First-principles data

Within r2SCAN, CoSi2 in Fm-3m (remark: not checked against measurements) is found to have a bulk Sharvin conductance per unit area in the [1-10] direction at room temperature of 0.799 ×10¹⁵ S/m².
Within PBE0-D3(BJ), the gas-phase reaction SnMe3(iBu) → SnMe3 + iBu is found to have an enthalpy of bond dissociation at 298 K of 268.8 kJ/mol and a reaction entropy at 298 K and 1 bar of 186 J/(mol K).
Si-Si bond cleavage in SiH(SiH3)2-SiH3 (a cluster model of silicon) by NH3 in aqueous solution (extra explicit waters: 3, etchant: 1 M, mechanism: direct (no adduct), path: alternative to the lowest found) was studied in PBE0-D3(BJ)/SMD//B3LYP-D4 (remark: this method missed its lab check; rough, as a constrained structure stands in for a saddle), where its effective activation Gibbs energy at 25 °C (maximum rise above the lowest preceding minimum, reactants included) equals 155.4 kJ/mol.
Within LAK on r2SCAN geometries, an O atom (bonded to 1 In and 3 Zn; 3.80 Å from the defect) at an O vacancy (charge 0; the missing O was bonded to 1 In, 1 Ga and 2 Zn; nearest metals Ga at 1.5 Å, In at 2.0 Å, Zn at 2.1 Å, Zn at 2.8 Å and Zn at 2.9 Å) in a-InGaZnO (In:Ga:Zn = 5:1:6) (remark: such values missed their lab check; a learned potential made the glass) is found to have a ¹⁷O quadrupolar coupling constant C_Q of -4.49 MHz.
non-polar orthorhombic (Pbcn) Hf0.5Zr0.5O2 with Ta on 3.12% of the cation sites and N on 1.56% of the anion sites (stress-free, one quasi-random Zr16Hf15TaO63N cell) was studied in PBEsol (remark: not checked against measurements), where its relative energy (polar Pca2_1 phase = 0) equals 82.5 meV per formula unit.
Within r2SCAN, an O atom (bonded to 2 In and 1 Ga; 3.71 Å from the defect) at an O vacancy holding one H (charge -1; as H on metal; the missing O was bonded to 2 In and 1 Ga; nearest metals Ga at 2.0 Å, In at 2.6 Å, In at 2.9 Å, Ga at 2.9 Å and Zn at 3.3 Å) in low-density a-InGaZnO4 (ρ = 5.53 g/cm³) (remark: not checked against measurements; a learned potential made the glass; metals trap two of the electrons, and in HSE06 such forms are almost never as stable as charge +1; without the cell's charged background, about 0.2 eV higher per unit of positive charge; with the core hole its sign may differ) is found to have an O 1s binding energy shift in the initial-state approximation, relative to the O mean in the pristine film of 0.07 eV and an O 1s BE shift (initial state only, same atom, defective minus pristine) of 0.12 eV.
An ordered monolayer of the phosphonic acid C4H11O3P (R-PO(OH)2 → RPO3* + H2, R = butyl) on bare W(110) surface (1-molecule cell, 3.54 molecules/nm²) was studied in BEEF-vdW on rev-vdW-DF2 geometries (remark: this kind of calculation missed its lab check; such changes were mostly too negative), where its WF shift vs. uncoated substrate equals -1.43 eV.
Within HISS, molybdenum at the hafnium position (MoHf) in monoclinic HfO2 (spin state with total moment 0 μB for defect charge +2 and 1 μB for defect charge +1) (remark: such barriers missed their lab check, and real ones can be far lower) is found to have a classical thermal barrier for electron capture from the 1D configuration-coordinate model, starting charge state +2 of 2.49 eV.
Within transition-state theory on rev-vdW-DF2//r2SCAN+rVV10, the reaction C2F3O2* + H* → CF3COOH at a full inhibitor layer of CF3COOH (bound by CF3COOH + OH* → C2O2F3* + H2O; 3.6 per nm²) on amorphous Al2O3 with 7.2 OH per nm² (1.11 nm² cell) (remark: r2SCAN+rVV10 missed its lab check on layers' densities and losses; one patch of a glass that a learned potential made; the loss may only thin the layer; the slab has a lower form) is found to have a lg(r_net / s⁻¹) per site, competing pathways excluded, T = 150 °C of 1.8, a lg(r_net / s⁻¹) per site, competing pathways excluded, T = 250 °C of 4.9, a lg(r_net / s⁻¹) per site, competing pathways excluded, T = 350 °C of 6.9 and a lg(r_net / s⁻¹) per site, competing pathways excluded, T = 450 °C of 8.1.
Antisite disorder in OsAl in Pm-3m (long-range order parameter 0.75, where 1 is ordered and 0 random) was studied in PBEsol, where its typical nearest-neighbor distance d(Al–Al) equals 2.71 angstrom, its typical separation of Al from its nearest Os neighbour equals 2.55 angstrom and its typical nearest-neighbor distance d(Os–Os) equals 2.67 angstrom.
Within PBEsol, rutile TiO2 with 1 In for Ti and 1 Ta for Ti in 8 formula units (lowest arrangement found, stress-free, space group P1, the ideal rutile cell's axes a ≤ b) (remark: the same calculation in PBEsol on the r2SCAN+rVV10 structure missed its lab check; functionals give different space groups) is found to have an ε∞ along a of 6.41, a high-frequency dielectric constant along b of 6.42 and a high-frequency dielectric constant along c of 7.50.
Within ωB97M-V//ωB97X-D3(BJ), the dissociative (e,2e) reaction of gas-phase (SiH3)2O leading to neutral SiH3 and structurally rearranged SiH3O⁺ (remark: not checked against measurements) is found to have a thermochemical onset at 0 K of 11.61 eV.
Within LDA, Ti-substituted HfO2 with the tetragonal P42/nmc structure and an Ti cation fraction of 6.25% (-3% biaxial strain relative to the polar phase's (111) plane, lowest-energy orientation for this phase, one Hf30Ti2O64 SQS cell) (remark: not checked against measurements; the tetragonal cell is distorted, and is tetragonal only on average) is found to have a theoretical band-gap energy (counting any defect levels) of 3.37 eV.
the H3O⁺-promoted hydrolysis of the Si–N bond of the Si3N4 model cluster Si(NH2)2F-N(SiH3)2 in water (microsolvated by 3 extra waters, 1 mol/L etchant, associative route) was studied in ωB97M-V/C-PCM//B3LYP-D4 (remark: this method missed its lab check; probably overstates the barrier, as another protonated group would leave first; ωB97M-V's Si-N barriers are far below those from measured etch rates), where its effective activation Gibbs energy at 25 °C (maximum rise above the lowest preceding minimum, reactants included) equals 57.4 kJ/mol and its per-bond log10 TST rate (rate in s⁻¹) for 1 M etchant at T = 25 °C equals 2.7.
Within r2SCAN, the N-for-O substitution in amorphous In-Zn oxide with 1 In to every 1 Zn (charge -1, as a nitride ion, with N bonded to Zn at 1.88 Å, Zn at 2.00 Å, In at 2.07 Å, In at 2.09 Å) (remark: a learned potential made the glass; in a larger cell the conduction band may take its electrons) is found to have a harmonic wavenumber of the highest localised defect vibration (host immobilised) of 664 cm^-1 and a Bader charge on that N atom of -1.52 e.
Within r2SCAN+rVV10, polar orthorhombic (Pca21) ZrO2 with N on 3.12% of the anion sites and F on 3.12% of the anion sites (stress-free, Zr32O60N2F2 cell) is found to have an effective coordination of F atoms of 3.0 and an average bond length lav of F of 2.259 angstrom.